First-principles data

[DFT (r2SCAN)] DyZnGa in P63mc: phonon-limited resistivity at 300 K along the most conductive direction (r2SCAN) = 14.81 μΩ·cm, resistivity anisotropy ρ_max/ρ_min (r2SCAN) = 3.74, ρ_ph(77 K) from Ziman's formula with r2SCAN = 3.30 μΩ·cm, r2SCAN phonon-limited TCR at 300 K = 0.356 % per K, Drude relaxation time at 300 K (r2SCAN) = 40.2 fs, r2SCAN plasma frequency = 2.49 eV